HSE06 gives half-Heusler PtTiGe (F-43m, No. 216) a calculated minimum direct band gap of 2.55 eV and a calculated band gap including spin-orbit coupling of 1.52 eV.
HSE06 gives Ga₂Ag₂Te₃S (C2, No. 5) a calculated minimum direct band gap of 1.37 eV and a calculated band gap including spin-orbit coupling of 1.22 eV.